We ran HSE06 on substitutional Sn next to the Si self-interstitial (Sn_Si–Siᵢ) in Si (charge state +1, total spin 1/2, point group approx. Cs) (remark: this charge is never the stable one) and found that its total silicon spin population is 0.98 electrons and its total tin spin population is 0.01 electrons.